Computed values

Crystal  Space group  System  Method  Remark  Result
ZnBeTe2  Pmn21  interstitial H  HSE  -  (+/-) charge transition level above the VBM 0.90 eV; (+/-) charge transition level below the CBM 1.72 eV
ScSiTe3  P-31m, #162  As(Te)  r2SCAN+rVV10 with HSE06 band edges  -  (0/-) charge transition level above the VBM 0.11 eV; (0/-) charge transition level below the CBM 1.13 eV
corundum (Al2O3)  -  Ca(Al)-Zr(Al) complex  r²SCAN  -  (2+/+) charge transition level above the VBM -0.30 eV; (+/0) charge transition level above the VBM 0.09 eV; (0/-) charge transition level above the VBM 5.81 eV; (-/2-) charge transition level above the VBM 6.99 eV
MgSeO4  Cmcm, #63  Er(Mg)  HSE  4f levels left out  (+/-) charge transition level above the VBM 4.03 eV; (+/-) charge transition level below the CBM 1.32 eV
Sc4In2O9  P-3c1  interstitial In  r2SCAN with HSE06 band edges  further charges may be stable  (3+/+) charge transition level above the VBM 3.89 eV; (3+/+) charge transition level below the CBM 1.54 eV
ordered PbZr0.5Ti0.5O3  R3m, #160  Tl(Pb), crystallographic site 3a located at 0, 0, 0  HSE  -  (+/-) charge transition level above the VBM 0.84 eV; (+/-) charge transition level below the CBM 3.06 eV
InNbO4  C2/m  Nb vacancy  HSE  -  (2-/3-) charge transition level above the VBM 3.08 eV; (2-/3-) charge transition level below the CBM 1.98 eV; (3-/5-) charge transition level above the VBM 3.17 eV; (3-/5-) charge transition level below the CBM 1.88 eV
ordered Mg0.5Zn0.5Se  P3m1, #156  Se(i)  HSE  -  (2+/+) charge transition level above the VBM 0.43 eV; (2+/+) charge transition level below the CBM 2.35 eV; (+/0) charge transition level above the VBM 0.53 eV; (+/0) charge transition level below the CBM 2.24 eV; (0/2-) charge transition level above the VBM 2.68 eV; (0/2-) charge transition level below the CBM 0.09 eV
InGaZnO4  P2/m, #10  Mg(Zn)-W(In) complex, atomically ordered alloy  HSE  Mg_Zn–W_In(+3) may not be converged  (3+/2+) charge transition level above the VBM 2.05 eV; (3+/2+) charge transition level below the CBM 0.93 eV
columbite-type MgV2O6  -  v(Mg)  HSE  -  (4+/3+) charge transition level above the VBM 0.68 eV; (4+/3+) charge transition level below the CBM 2.89 eV; (3+/2+) charge transition level above the VBM 0.86 eV; (3+/2+) charge transition level below the CBM 2.70 eV; (2+/2-) charge transition level above the VBM 1.37 eV; (2+/2-) charge transition level below the CBM 2.19 eV
LiAgBi2S4  P2/m, #10  V(Bi), crystallographic site 1e, x/a = 0.5, y/b = 0.5, z/c = 0  HSE  further charges may be stable  (+/3-) charge transition level above the VBM 0.03 eV; (+/3-) charge transition level below the CBM 1.16 eV
AgIn2PSe2  I-4m2, #119  V(Se)  r2SCAN+rVV10 with HSE06 band edges  -  (0/-) charge transition level above the VBM 0.84 eV; (0/-) charge transition level below the CBM 0.02 eV
wolframite-type ScTaO4  P2/c  Ti on Ta's site  r2SCAN with HSE06 band edges  further charges may be stable  (3+/+) charge transition level above the VBM 0.71 eV; (3+/+) charge transition level below the CBM 5.09 eV; (0/-) charge transition level above the VBM 1.12 eV; (0/-) charge transition level below the CBM 4.68 eV; (-/2-) charge transition level above the VBM 5.17 eV; (-/2-) charge transition level below the CBM 0.63 eV
ordered Hf0.25Zr0.75O2  I-42m, #121  Zr(i)  r2SCAN with HSE06 band edges  further charges may be stable  (4+/2+) charge transition level above the VBM 3.63 eV; (4+/2+) charge transition level below the CBM 2.20 eV; (2+/+) charge transition level above the VBM 4.07 eV; (2+/+) charge transition level below the CBM 1.76 eV; (+/0) charge transition level above the VBM 4.24 eV; (+/0) charge transition level below the CBM 1.58 eV
Cd2BeO3  Cmc2_1, #36  Cl(O), 8b site (0.14, 0.19, 0.55)  DD-RSH-CAM  further charges may be stable  (+/0) charge transition level above the VBM 3.07 eV; (+/0) charge transition level below the CBM 0.03 eV
ordered Mg0.75Cd0.25Te  P-43m, #215  Cd(Te)  HSE  further charges may be stable  (4+/2+) charge transition level above the VBM 0.07 eV; (4+/2+) charge transition level below the CBM 2.69 eV; (2+/+) charge transition level above the VBM 1.59 eV; (2+/+) charge transition level below the CBM 1.17 eV; (+/0) charge transition level above the VBM 1.62 eV; (+/0) charge transition level below the CBM 1.14 eV